compound, symmetry, case, theory, remark, result
hydrogenated amorphous SiC with 42 atomic percent hydrogen (simulated as Si40C44H60), -, "reaction Si-C + CH3OH → Si-OCH3 + H-C of one molecule with one Si-C bond, one Si–C site (1.91 Å) chosen for a low transition state, Si attacked and bonded to 1 H and 3 C, C leaving and bonded to 1 H and 3 Si at 101°, 103° and 131° to the bond", r2SCAN+rVV10, not checked against measurements; the glass is a bond-switching model, initial-state energy (molecule next to the bond) referenced to the free gas and the bare glass 0.23 eV
wurtzite gallium mononitride, -, "beryllium replacing gallium (Be_Ga), charge 0, spin 1/2, about C3v symmetry, nucleus: Ga with 4 N at 1.93 to 1.95 Å, 1.94 Å from the atom with the most spin, mean of 3 alike", DD-PBE0 on HSE06 geometries, -, ⁶⁹Ga quadrupole coupling constant 13.8 MHz; spin density integrated over the atom's Voronoi cell -0.005 electrons
amorphous In-Zn oxide (In:Zn = 5:1), -, "O atom (bonded to 4 In; 3.14 Å from the defect) at an O vacancy holding two H (charge 0; as two H on metals; the missing O was bonded to 3 In; nearest metals In at 1.8 Å, In at 2.2 Å, In at 2.3 Å, In at 3.1 Å and In at 3.3 Å)", LAK on r2SCAN geometries, such values missed their lab check; a learned potential made the glass; includes a lasting rearrangement of the glass, ¹⁷O C_Q -2.27 MHz
dissociation of adsorbed HCl into Cl* and H* on Ru(0001) at a Cl precoverage of 6.9 nm⁻², -, 1.02 nm² surface supercell, RPBE//rev-vdW-DF2, the saddle is mainly another motion than the bond's breaking, reverse activation energy relative to the separately adsorbed products 0.84 eV
the reaction Zr(N(CH3)2)4* + H* → Zr(N(CH3)2)3* + HN(CH3)2* on Al-terminated D023-ZrAl3(110), -, -, RPBE//rev-vdW-DF2, -, Ea relative to separately adsorbed reactants 1.30 eV
amorphous ternary oxide containing indium and gallium in a mole ratio of 2 to 1, -, "In atom (bonded to 5 O at 2.06 to 2.18 Å), sample 6, generated by quenching, no defect introduced", HSE06 on r2SCAN geometries, "such values missed their lab check, which had only other elements; a learned potential made the glass", C_Q (e²qQ/h) of ¹¹⁵In -184 MHz
amorphous In-Zn oxide (In:Zn = 2:1), -, "Zn atom (neighbours O at 1.92, 1.96, 2.00, 2.17 and 2.43 Å; nearest metal Zn at 2.92 Å; 2.42 Å from the defect) at interstitial H (charge +1; as a hydroxyl; nearest metals Zn at 2.4 Å, Zn at 2.5 Å, In at 2.6 Å, Zn at 2.6 Å and Zn at 3.0 Å)", LAK ΔSCF on r2SCAN geometries, "not checked against measurements; a learned potential made the glass; without the cell's charged background, about 0.2 eV higher per unit of positive charge", ΔBE(Zn 2p) relative to the Zn mean in the defect-free film 0.21 eV
"SiMe3(NHSiMe3) adsorbed on fluorinated anatase TiO2(101), with 5.2 terminal F and 5.2 bridging F per nm²", -, "coverage 0.86 per nm², intact", r2SCAN+rVV10, "the gap nearly closes, so it's sensitive to the cell and method", surface deformation energy 0.07 eV; E_def(adsorbate) 0.03 eV; interaction energy between the distorted adsorbate and distorted surface -0.78 eV; non-local van der Waals contribution to the adsorption energy -0.45 eV
wurtzite aluminium nitride, P6_3mc, "carbon–silicon complex (C_N–Si_Al), charge +1, Cs symmetry, atom: the defect's C, with 1 Si and 3 Al as neighbours", PBEsol at r2SCAN's lattice, -, largest wavenumber from the one-atom partial Hessian (rest of the lattice frozen) 778 cm-1
CH3CH(CH3)NH* → CH3CH(CH3)N* + H* on Al/Cu-terminated θ-CuAl2(101), -, -, RPBE//rev-vdW-DF2, not checked against measurements, ΔrE for separately adsorbed species 0.12 eV
B on Si's site near the interface of SiO2 on the polar faces of 4H-SiC, -, "1.5 Å into the 4H-SiC from interface 2, the C face, (000-1), of 4H-SiC against SiO2, at a site bonded to 4 C", HISS, one site in one model; the same calculation in HSE06 missed its lab check, U_eff (q = 0) 0.52 eV
gas-phase reaction IrF6 + H2O2 → Ir(OOH)F5 + HF, -, -, ωB97X-D3(BJ), spin-contaminated, "reaction entropy ΔSr (298 K, 1 bar) -8.3 J/(mol K); vibrational zero-point term in ΔrH -7.6 kJ/mol"
normal Si-Si bond close to the Si(001)/SiO2 interface in model 2, -, "1.9 Å into the Si from interface 1, total charge 0, reaction: Si-Si + HF → Si-F + H-Si", RPBE, one path at one site in one model; an end point may not be fully relaxed; the reactants have a lower arrangement; not checked against measurements, "energy barrier from the initial state to the transition state 1.42 eV; energy difference between final and initial states, E_f − Ei -0.60 eV"
gas-phase formation of TiHF3 and GeH3F from TiF4 and GeH4 via ligand exchange, -, -, ωB97M-V//ωB97X-D3(BJ), -, quantum tunnelling correction factor at 100 °C from the Eckart model for the highest transition state 1; quantum tunnelling correction factor at 200 °C from the Eckart model for the highest transition state 1; quantum tunnelling correction factor at 300 °C from the Eckart model for the highest transition state 1; quantum tunnelling correction factor at 400 °C from the Eckart model for the highest transition state 1
a free-standing (110) film of 6 cation layers cut from non-polar orthorhombic (Pbcn) ZrO2, -, "indexed on a 5.0 × 5.6 × 5.2 Å cell, bare, held to its symmetry", r2SCAN+rVV10, not checked against measurements; the Pbcn crystal isn't quite a minimum; keeps its phase only while its symmetry is held, average cation Bader charge in cation layer 1 from the surface (averaged over both surfaces) 2.64 e; average cation Bader charge in cation layer 2 from the surface (averaged over both surfaces) 2.69 e; average cation Bader charge in cation layer 3 from the surface (averaged over both surfaces) 2.69 e
"amorphous Si2N2O surface with NH2, OH and NH densities of 1.7, 3.4 and 3.4 nm⁻², respectively", -, "N atom (bonded to 2 C and Hf; accepting an H bond from N; one of 4 alike) of intact adsorbed Hf(NMe2)4, at a coverage of 0.85/nm²", r2SCAN on r2SCAN+rVV10 geometries, "one small patch, and a learned potential made the glass; the surface is metastable, as it has a lower form", "Bader charge on N in the ground state -1.29 e; final-state Bader charge of N, including the core-hole charge -1.21 e; Bader electrons gained by the adsorbate upon core-hole creation (overestimates the charge transfer) 0.11; range of initial-state N 1s core-level shifts among like atoms (max − min) 0.46 eV"
amorphous 2:3:1 indium-gallium-zinc oxide, -, "O atom (bonded to 2 In and 1 Zn at 1.88 to 2.09 Å), sample 4, generated by quenching, no defect introduced", r²SCAN, such values missed their lab check; a learned potential made the glass, ¹⁷O C_Q 6.01 MHz; η (EFG) 0.55
amorphous 2:1:1 indium-gallium-zinc oxide, -, "O atom (of a hydroxyl; neighbours Ga at 1.98 Å (which has 5 O), In at 2.32 Å (5 O), In at 2.34 Å (5 O); H at 0.986 Å; 0.99 Å from the defect) at interstitial H (charge +1; as a hydroxyl; nearest metals Ga at 2.4 Å, In at 2.7 Å, In at 2.8 Å, Ga at 2.9 Å and Zn at 3.0 Å), 1 eV smearing, energy calibration from the experimental ZnO peak position", r2SCAN with half a core hole, not checked against measurements; a learned potential made the glass, "O K-edge σ_abs at peak 1 of 4 0.63 Mb; σ_peak (O K-edge, 2nd of 4 peaks) 0.81 Mb; photoabsorption cross-section σ at the 3rd of 4 O K-edge peaks 1.82 Mb; peak absorption cross section σ_peak at the oxygen K edge (4th peak out of 4) 0.45 Mb"
cubic BAs, F-43m, "C on As's site, charge -1, Td symmetry, local vibrational mode: the 4th highest of 4, 3-fold degenerate, in a phonon gap", r²SCAN, -, fractional contribution of the defect's carbon atom to the kinetic energy of the mode 0.31; mode KE fraction on one B at 1.73 Å from defect C (max. of 4 values) 0.14; fraction of the mode's kinetic energy on a B atom 1.73 Å from the defect's C atom (2nd largest fraction among 4 such atoms) 0.14; kinetic energy fraction of the mode localised on the 3rd largest contributor of the 4 B neighbours at 1.73 Å from the defect C 0.13; kinetic energy fraction of the mode localized on the 4th largest contributor of the 4 B neighbors at 1.73 Å from the defect C 0.13
clean Ir(111), -, "band of the antisymmetric C-H stretch of CH3 bonded to Ir (2 modes per cell) at the reacting site after the step GaMe3 → GaMe2* + Me*, 1.0 nm² supercell", r2SCAN+rVV10, such values missed their lab check in r2SCAN+rVV10; the product may have lower forms, intensity-weighted band centre (harmonic) 3091 cm-1; anharmonic wavenumber estimated from a Morse potential 2958 cm-1; harmonic wavenumber ν̃ of the deuterated analogue (D instead of H) 2289 cm-1
NH2 on Cp-precovered Mo(321) (2.4 Cp/nm²), -, 1.67 nm² surface supercell, RPBE//rev-vdW-DF2, the same calculation in rev-vdW-DF2 missed its lab check on clean surfaces; the layer rearranges into a lower form than its reference; the clean surface's cell may differ in width, change in adsorption energy relative to the clean surface (positive = weaker binding) 0.43 eV
ordered Ga0.5Al0.5Sb, P-4m2, "titanium interstitial defect (Ti_i), ordered alloy, chemical potentials referenced to the elemental phases", rev-vdW-DF2 with HSE06 band edges, a lower state may be missing; not checked against measurements, formation energy for EF in the middle of the band gap 1.24 eV; most stable charge state with the Fermi level at midgap 1 e
Pt, Fm-3m, "in tension along [111], other stresses relaxed", r²SCAN, "a lower, probably false magnetic state was set aside; past the first instability in r2SCAN", transverse strain along [1-10] at 5% tensile strain -1.7 %; transverse strain along [1-10] at 7.5% tensile strain -2.3 %; transverse strain along [1-10] at 10% tensile strain -2.8 %; transverse strain along [1-10] at 12.5% tensile strain -3.2 %; transverse strain along [1-10] at 15% tensile strain -3.6 %; transverse strain along [1-10] at 17.5% tensile strain -3.9 %
polar orthorhombic hafnium(IV) oxide, Pca2_1, "aluminum–nitrogen complex (Al_Hf–N_O), charge +3, at a 3-fold site of O, C1 symmetry, local vibrational mode: the highest of 2", PBEsol at r2SCAN's lattice, "its lab check passed, but had no case like this", harmonic frequency ω 1141 cm-1
a free-standing (010) film of 6 cation layers cut from polar orthorhombic (Pca21) Hf0.5Zr0.5O2, -, "polar axis c, Hf and Zr in alternate planes, 2×1 cell, bare, doped with 1 Si for Hf per 53 Å² cell, dopants in the outermost cation layer", r2SCAN+rVV10, not checked against measurements; the k-mesh can miss a band edge, IP (surface near the dopants) 7.90 eV; ionization energy at the surface far from the dopants 8.07 eV; electron affinity Eea of the film face nearer the dopant atoms 3.72 eV; χ (surface far from the dopants) 3.88 eV; calculated bandgap energy (counting any surface states) 4.19 eV
moly disilicide, I4/mmm, "magnesium replacing silicon (Mg_Si), chemical potentials bounded by the elemental phases or spontaneous vacancy formation, competing compounds not considered", PBEsol on r2SCAN geometries, not checked against measurements; may not be converged with the cell's size, "solution energy of Mg under Mo-rich conditions, relative to bulk Mg 0.62 eV; solution energy of Mg under Si-rich conditions, relative to bulk Mg 1.52 eV"
the reaction CH3CH2CH2* → CH3CHCH2* + H* on Hf/N-terminated HfN(100), -, -, r2SCAN+rVV10//rev-vdW-DF2, not checked against measurements, ΔrE for separately adsorbed species 0.06 eV
hydrolysis of SiF3–OSi(OH)F2 (a cluster mimicking SiO2) at the Si–O bond promoted by H3PO4(aq), -, "etchant conc. 1 M, 3 added explicit waters, 2nd alternate to the lowest path located, associative type", PBE0-D3(BJ)/SMD//B3LYP-D4, "this method missed its lab check; rough, as a constrained structure stands in for a saddle", activation free energy at 25 °C (largest rise from the reactants or any earlier minimum) 44.4 kJ/mol
the product complex of the gas-phase protolysis Co(CH2CHCH2)(CO)3 + HI → CoI(CO)3 + CH3CHCH2, -, singlet, ωB97X-D3(BJ), -, entropy change from the isolated reactants at 298 K and 1 bar -139.8 J/(mol K); r(C-I) for the shorter additional inter-reactant bond 2.96 Å; MBO(C–I) for the shorter additional inter-reactant bond 0.12; length of the longer additional bond between the reactants (C-I) 2.97 Å; MBO(C–I) for the longer additional inter-reactant bond 0.12; net charge of the first reactant fragment from Hirshfeld population analysis 0.18 e
"Sc:HfO2 in the antipolar Pbca phase, 6.25 cation% Sc, with compensating V_O on 1.56% of O sites", -, "+2% biaxial strain relative to the polar phase's (111) plane, lowest-energy orientation for this phase, one Hf30Sc2O63 SQS cell", r2SCAN+rVV10, -, "volume per cation site 33.82 Å3; σ∥ (mean in-plane stress, tensile positive) 8.6 GPa"
product complex of the gas-phase abstraction Co(tmeda)Cl2 + OH → Co(CH3N(CH3)CH2CHN(CH3)CH3)Cl2 + H2O, -, triplet; tmeda: tetramethylethylenediamine, ωB97X-D3(BJ), spin-contaminated, C-H bond length (bond that breaks during the reaction) 4.71 Å; Mayer bond order of the C–H bond broken in the reaction 0.00; O–H separation for the bond created by the reaction 0.97 Å; Mayer bond order of the O–H bond formed in the reaction 0.95
gas-phase reaction MoO(NH2)3Cl + NH3 → MoO(NH2)4 + HCl, -, -, ωB97M-V//ωB97X-D3(BJ), this method missed its lab check on transition metals' reaction enthalpies, "reaction enthalpy ΔHr (298 K) 101.8 kJ/mol; ΔrG(100 °C, 1 bar) 101.7 kJ/mol; ΔrG(200 °C, 1 bar) 101.6 kJ/mol; ΔrG(300 °C, 1 bar) 101.2 kJ/mol; ΔrG(400 °C, 1 bar) 100.7 kJ/mol"